{"formula": "Si on the Al site at the Σ3 (112)[1-10] symmetric tilt grain boundary of CsCl-type NiAl", "case": "1.24 at/nm² of solute", "xc": "r2SCAN + Landauer transport", "remark": "this method missed its lab check on pure metals' clean boundaries; may not be converged", "ΔRA relative to the clean boundary [fΩ m²]": 0.024, "specific resistance (resistance × area) [fΩ m²]": 0.315, "mean reflection coefficient for electrons [%]": 24.8, "Landauer conductance per unit cross-sectional area [×10¹⁵ S/m²]": 0.7879}
{"formula": "Cu", "sg": "Fm-3m", "case": "step along [001] on the (110) surface, unreconstructed, one layer high, from the vicinal (650) surface with terraces 13.9 Å wide, for the Cu atom with 9 neighbours within 3.03 Å", "xc": "DFT (PBEsol)", "atomic shift from the bulk-truncated position perpendicular to the vicinal plane (positive toward the vacuum) [Å]": -0.01, "average change from bulk in the lengths of bonds to neighboring atoms [%]": -0.7, "centroid of the occupied d-projected DOS with respect to EF [eV]": -2.58}
{"formula": "the second transition state in the aqueous cleavage of the Si-Si bond of SiH2(SiH3)-SiH3 (a cluster model of silicon) by NH3", "case": "3 further explicit waters, etchant at 1 mol/L, direct path with no adduct; at this point: 2 H transfers", "xc": "B3LYP-D4/C-PCM", "distance between the central Si and the leaving Si [Å]": 4.045, "magnitude of the imaginary wavenumber [cm-1]": 1239}
{"formula": "Pca2_1 HfO2 (101) slab in vacuum (8 cation layers)", "case": "polar c axis, +1.5% in-plane biaxial strain, unpassivated", "xc": "LDA on r2SCAN+rVV10 geometries", "remark": "not checked against measurements", "parent-crystal energy at the film's strain, referenced to the bulk monoclinic P21/c phase at zero strain [meV per cation]": 83.8}
{"formula": "gas-phase reaction BH2(NHMe) → BH + MeNH2", "xc": "r2SCAN-D4//PBE0-D3(BJ)", "remark": "not checked against measurements; the saddle lies below the separated products; the program warned about an electronic state", "one-step activation enthalpy at 298 K [kJ/mol]": 437.8}
{"formula": "Ru", "sg": "P63/mmc", "case": "randomly placed Si atoms on Ru sites, 12.0 per 100 lattice sites", "xc": "r2SCAN on PBEsol geometries", "approximate Ru share of the projected DOS at the Fermi level [%]": 100, "approximate Si share of the projected DOS at the Fermi level [%]": 0.0}
{"formula": "Si(100)-(2×1), with one H on each dimer atom", "case": "N atom (in N2, which has no bond to the surface; bonded to N; one of 2 alike) of reacted N2O (split into N2 (with no bond to the surface) and O (on Si)), coverage 0.85 per nm²", "xc": "r2SCAN ΔSCF on r2SCAN+rVV10 geometries", "remark": "not checked against measurements; other products may be lower", "ΔBE_initial(N 1s) vs N bonded to N in gas-phase N2O [eV]": 0.11}
{"formula": "hexagonal indium mononitride", "case": "substitutional gallium impurity at the indium site (Ga(In)), uncharged defects, concentration 1×10^20 cm^-3", "xc": "HSE06 (partly with r2SCAN force constants) + T-matrix and Boltzmann transport", "remark": "the same calculation in r2SCAN missed its lab check", "average inverse phonon lifetime due to defects at 0.5 THz [ns⁻¹]": 0.0058, "average inverse phonon lifetime due to defects at 1 THz [ns⁻¹]": 0.097, "average inverse phonon lifetime due to defects at 1.5 THz [ns⁻¹]": 0.54, "average inverse phonon lifetime due to defects at 2 THz [ns⁻¹]": 1.9, "average inverse phonon lifetime due to defects at 3 THz [ns⁻¹]": 21, "average inverse phonon lifetime due to defects at 4 THz [ns⁻¹]": 43}
{"formula": "amorphous Si3N4 with surface densities of 4.3 NH2 and 4.3 NH per nm²", "case": "reaction N-H* + Hf(NEtMe)4 → N-Hf(NEtMe)3* + HNEtMe (Hf(NEtMe)4 = tetrakis(ethylmethylamido)hafnium) at a full inhibitor layer of acetic acid (bound by AcOH + NH2* → C2H3O2* + NH3; 4.3 per nm²), 10 Pa gas pressure, 1.16 nm² cell", "xc": "transition-state theory on r2SCAN+rVV10", "remark": "not checked against measurements; its edge-sharing tetrahedra may be unusually reactive; one patch of a glass that a learned potential made; the slab has a lower form; with estimated vibrations", "decadic logarithm of the reverse reaction rate constant, k in s⁻¹, at 250 °C": 6.0, "log10 of the reaction probability at 250 °C": -20.8}
{"formula": "zincblende indium monoarsenide", "sg": "F-43m, No. 216", "case": "substitutional antimony impurity at the arsenic site (Sb(As))", "xc": "r2SCAN+rVV10 with HSE06 band edges", "remark": "this method missed its lab check", "only stable charge state q [e]": 0.00}
{"formula": "Ge(110) surface with its remaining dangling bonds terminated by H", "case": "reaction Ge2H6(g) → GeH3* + GeH3* (dissociative adsorption) at two bonded surface atoms (bare Ge and bare Ge), 1.36 nm² slab cell", "xc": "r2SCAN+rVV10", "remark": "this method missed its lab check on barriers", "energy barrier measured from the adsorbed state [eV]": 0.79, "energy of the transition state above the separated reactants [eV]": 0.35, "energetic span δE, max(Ej − Ei) with state j after state i [eV]": 0.79}
{"formula": "Al0.67Sc0.33N:Ti,C (layered hexagonal, planarity enforced, Ti = 4.17% of cations, C = 4.17% of anions)", "case": "σ = 0, single SQS configuration, Al30Sc16Ti2C2N46", "xc": "r2SCAN+rVV10", "ECN(Al)": 4.5, "average bond length of Al [Å]": 1.980, "ECN(Sc)": 4.9, "average bond length of Sc [Å]": 2.115, "ECN(Ti)": 4.7, "average bond length of Ti [Å]": 2.016}
{"formula": "bare W(110) slab", "case": "H2 adsorbed on a full inhibitor layer of butanal (bound by butanal → C4H7O* + ½ H2; 4.0 per nm²), 10 Pa gas pressure, 1.48 nm² cell", "xc": "transition-state theory on r2SCAN+rVV10", "remark": "this method missed its lab check on layers' densities and losses", "log10 θ_mol,eq (fractional, non-reactive) at 250 °C": -8.2}
{"formula": "monoclinic ZrO2", "sg": "P21/c", "case": "vacancy of O next to interstitial H, charge -1, on the O site with 4 Zr at 2.15 to 2.27 Å, atom: Zr with 1 H at 1.99 Å and 6 O at 2.09 to 2.29 Å, 2.0 Å from the defect", "xc": "PBEsol ΔSCF on r2SCAN geometries", "remark": "such values missed their lab check, which had only other elements", "Zr 3d core-level shift relative to the perfect crystal [eV]": -1.36}
{"formula": "gaseous WCl", "xc": "r2SCAN-D4//PBE0-D3(BJ)", "energy of the broken-symmetry quartet relative to the sextet [kJ/mol]": 69.4}
{"formula": "SiF2⁻ + SiH3⁺ ion-pair channel of gas-phase Si(SiH3)F2 under electron impact", "xc": "B2GP-PLYP-D3(BJ)//ωB97X-D3(BJ)", "remark": "not checked against measurements", "thermochemical threshold at 0 K [eV]": 8.98}